Calculated properties

When TmPt<sub>2</sub> [No. 227] is calculated with r²SCAN (remark: 4f levels left out), the theoretical bandgap energy is 0.00 eV.
When Ba<sub>2</sub>AlTe<sub>4</sub> [No. 11] is calculated with r2SCAN+rVV10, the E<sub>form</sub> is -1.43 eV/atom.
When ordered MgSe<sub>0.8</sub>S<sub>0.2</sub> [No. 166] is calculated with r2SCAN+rVV10, the hydrogenic donor ionization energy E<sub>D</sub> is 20.7 meV, the effective Bohr radius of a hydrogenic donor is 21.5 Å and the total (electronic + ionic) dielectric constant ε<sub>0</sub> for screening of a point charge is 16.0.
We ran r²SCAN on HfSiO4 [I41/amd] and found that its formation energy of the most stable exchange antisite pair is 8.00 eV.